Simulation summary

At the rev-vdW-DF2 level, O₃(ads) on Rh(211) at a preadsorbed hfac coverage of 1.7 nm⁻² (1.78 nm² cell, hfac: hexafluoroacetylacetonate) (remark: it may split as it lands; the layer has a lower arrangement that the search missed; the search may have missed a lower arrangement of the layer) shows a closest O(ads)–Rh(surf) contact of 1.93 angstrom and a d_max(O-O) within the adsorbate of 1.40 angstrom.